HSE06 run on ordered Sn0.5Ge0.5S0.5Te0.25Se0.25 (space group Pm, #6) (remark: doubtful: it includes the strain energy of another functional's geometry) finished: energy relative to the composition-weighted average of SnGeSSe and SnGeSTe in their Pmn21 forms = 3.615 meV atom⁻¹